ordered ZnSe0.5S0.5 (space group P3m1); GLLB-SC; average electron effective mass 0.16 mₑ
Ni2MnHg (space group Fm-3m), in the Ni2MnIn lattice; PBEsol; magnetic moment 1.10 μB per atom